Computed values

We ran DFT (r2SCAN) on a Si vacancy with added H near the interface of nitrided SiO2 on 4H-SiC(11-20) (2.2 Å into the 4H-SiC from interface 1) (remark: one site in one model; the same calculation in HSE06 missed its lab check) and found that its -1/-2 trap level above the valence band edge of 4H-SiC is 1.90 eV and its -2/-3 trap level above the valence band edge of 4H-SiC is 2.47 eV.